DFT results

| compound | case | functional | remark | E_4 + E_2 − EN (adsorbed clusters, N the total number of atoms) [eV] |
|---|---|---|---|---|
| GaAs(110)-supported Mg_6 cluster (bare support) | lowest-lying isomer found, unreacted with the support | r²SCAN+rVV10 | this method missed its lab check; a larger cell may hold a lower, longer shape; the flat form isn't level | 0.92 |